formula, symmetry, observed, functional, remark, bulk elastic modulus [GPa]
RhSc3S6, R-3, -, PET-OMat-S (machine-learned potential), -, 69
ZnAlPO, Pca21, -, DFT-PBEsol, -, 96
Rb3CsO4, #5, -, MACE-MPA-0 (machine-learned potential), -, 23
NiNbSi2, #129, -, DFT-PBEsol, -, 186
HgCdMgSe3, #8, -, DFT-PBEsol, -, 50
PdPt3Ni4Ge2Si2, I4mm, -, MACE-MPA-0 (machine-learned potential), -, 178
CuTaHf, #129, -, PET-MAD-S 1.6 (machine-learned potential), -, 130
PbMgCs2SeS3, #8, -, DFT-PBEsol, -, 22
Ga2Cr4VTa, #139, -, DFT-PBEsol, doubtful, 178
BiSnCu, #186, -, PET-OMAD-S (machine-learned potential), -, 55
Ba2Zn2SiSn, P-6m2, -, vdW-DF, -, 35
SrVP2O8, C2/m, -, DFT-PBEsol, -, 72
GaS, #58, GaS (P63/mmc): bulk modulus 37 GPa, PET-OMAD-S (machine-learned potential), -, 29
BaLi2Se2, #164, -, PET-OMat-S+D3(BJ) (machine-learned potential), -, 36
IrNd6O12, #148, -, SevenNet-0 (machine-learned potential), -, 116
Al2CaSe4, #82, -, SOGGA, doubtful: it relaxed to a cell whose proportions differ from the given one's by over 8%, 31